{"compound": "WTi2ReS8", "space_group": "P-6m2, #187", "system": "+1.6% biaxial strain parallel to (0001)", "method": "PBE+D3(BJ)", "strain perpendicular to the (0001) plane [%]": -0.361}
{"compound": "Na5Cl4Br", "space_group": "R-3m, #166", "system": "-0.75% biaxial strain parallel to (0001)", "method": "GGA-PBEsol", "strain perpendicular to the (0001) plane [%]": 0.678}
{"compound": "rhombohedral aluminum carbide", "system": "+3% biaxial strain parallel to (0001)", "method": "GGA-PBE", "strain perpendicular to the (0001) plane [%]": -0.848}
{"compound": "GeBi3SbTe7", "space_group": "P3m1, #156", "system": "-1.2% biaxial strain parallel to (0001)", "method": "r2SCAN+rVV10", "strain perpendicular to the (0001) plane [%]": 1.295}
{"compound": "InGaPAs", "space_group": "R3m", "system": "+2.4% biaxial strain in the (0001) plane", "method": "r2SCAN meta-GGA", "strain perpendicular to the (0001) plane [%]": -1.212}
{"compound": "hexagonal boron nitride", "system": "-1.5% biaxial strain parallel to (0001)", "method": "rev-vdW-DF2", "strain perpendicular to the (0001) plane [%]": -0.307}
{"compound": "In4PAs2Sb", "space_group": "R3m", "system": "-0.75% biaxial strain in the (0001) plane", "method": "GGA-PBE", "strain perpendicular to the (0001) plane [%]": 0.424}
{"compound": "InAl3As4", "space_group": "R3m", "system": "+0.8% biaxial strain in the (0001) plane", "method": "GGA-PBE", "strain perpendicular to the (0001) plane [%]": -0.397}
{"compound": "Li2NbOsO6", "space_group": "R3, #146", "system": "-2.4% biaxial strain parallel to (0001)", "method": "DFT-LDA", "strain perpendicular to the (0001) plane [%]": 2.045}
{"compound": "Ge2Y2Te5", "space_group": "P-3m1, #164", "system": "+1.5% biaxial strain parallel to (0001)", "method": "rVV10", "strain perpendicular to the (0001) plane [%]": -1.146}
{"compound": "Au4InAg", "space_group": "R3", "system": "-1% biaxial strain in the (0001) plane", "method": "GGA-PBEsol", "strain perpendicular to the (0001) plane [%]": 1.098}
{"compound": "CdZnAsI", "space_group": "R3m, #160", "system": "-1% biaxial strain parallel to (0001)", "method": "GGA-PBEsol", "strain perpendicular to the (0001) plane [%]": 0.733}
{"compound": "TiNb3Al2C2", "space_group": "P-3m1, #164", "system": "+1% biaxial strain parallel to (0001)", "method": "GGA-PBE", "strain perpendicular to the (0001) plane [%]": -0.729}
{"compound": "NiBrI", "space_group": "R3m, #160", "system": "-1% biaxial strain parallel to (0001)", "method": "rev-vdW-DF2", "strain perpendicular to the (0001) plane [%]": 0.681}
{"compound": "Sc3In2N5", "space_group": "R-3m, #166", "system": "+3% biaxial strain parallel to (0001)", "method": "GGA-PBEsol", "strain perpendicular to the (0001) plane [%]": -1.634}
{"compound": "TiMoGe2", "space_group": "P-6m2", "system": "+0.8% biaxial strain in the (0001) plane", "method": "r2SCAN meta-GGA", "strain perpendicular to the (0001) plane [%]": -0.908}
{"compound": "Bi2RuFeO6", "space_group": "R3, #146", "system": "-0.5% biaxial strain parallel to (0001)", "method": "GGA-PBEsol", "strain perpendicular to the (0001) plane [%]": 0.930}
{"compound": "KNaCl2", "space_group": "P-3m1, #164", "system": "+0.75% biaxial strain parallel to (0001)", "method": "GGA-PBE", "strain perpendicular to the (0001) plane [%]": -0.351}
{"compound": "InAl5N6", "space_group": "P3m1", "system": "-2.4% biaxial strain in the (0001) plane", "method": "DFT-LDA", "strain perpendicular to the (0001) plane [%]": 1.399}
{"compound": "CuPt-ordered InGaAs2", "space_group": "R3m", "system": "+3.6% biaxial strain in the (0001) plane", "method": "GGA-PBEsol", "strain perpendicular to the (0001) plane [%]": -1.958}
{"compound": "A-gadolinium oxide", "system": "-0.5% biaxial strain parallel to (0001)", "method": "GGA-PBEsol", "strain perpendicular to the (0001) plane [%]": 0.560}
{"compound": "ScIn3O6", "space_group": "R3", "system": "-0.8% biaxial strain in the (0001) plane", "method": "GGA-PBE", "strain perpendicular to the (0001) plane [%]": 0.798}
{"compound": "ZnGePAs", "space_group": "R3m, #160", "system": "+2% biaxial strain parallel to (0001)", "method": "GGA-PBE", "strain perpendicular to the (0001) plane [%]": -1.011}
{"compound": "HfTiNbN3", "space_group": "P3m1, #156", "system": "-1.6% biaxial strain parallel to (0001)", "method": "GGA-PBE", "strain perpendicular to the (0001) plane [%]": 1.582}
{"compound": "Au4Li", "space_group": "R-3m, #166", "system": "-1% biaxial strain parallel to (0001)", "method": "GGA-PBE", "strain perpendicular to the (0001) plane [%]": 1.590}
{"compound": "SnGe4STe4", "space_group": "R3m, #160", "system": "+1.6% biaxial strain parallel to (0001)", "method": "rev-vdW-DF2", "strain perpendicular to the (0001) plane [%]": -1.645}
{"compound": "TiZrS4", "space_group": "P-3m1, #164", "system": "-1.2% biaxial strain parallel to (0001)", "method": "r2SCAN+D3(BJ)", "strain perpendicular to the (0001) plane [%]": 0.512}
{"compound": "InGa7P8", "space_group": "P3m1, #156", "system": "+3% biaxial strain parallel to (0001)", "method": "DFT-LDA", "strain perpendicular to the (0001) plane [%]": -1.115}
{"compound": "zinc metasilicate (ZnSiO3)", "space_group": "R32, #155", "system": "-1% biaxial strain parallel to (0001)", "method": "GGA-PBE", "strain perpendicular to the (0001) plane [%]": 0.515}
{"compound": "WMoSe2Te2", "space_group": "P-6m2", "system": "+1.5% biaxial strain in the (0001) plane", "method": "r2SCAN+D3(BJ)", "strain perpendicular to the (0001) plane [%]": -0.676}
{"compound": "Ge2SbGaTe5", "space_group": "P3m1, #156", "system": "-1.5% biaxial strain parallel to (0001)", "method": "rev-vdW-DF2", "strain perpendicular to the (0001) plane [%]": 1.674}
{"compound": "Hf2TiN3", "space_group": "P-3m1, #164", "system": "+1.5% biaxial strain parallel to (0001)", "method": "GGA-PBE", "strain perpendicular to the (0001) plane [%]": -1.155}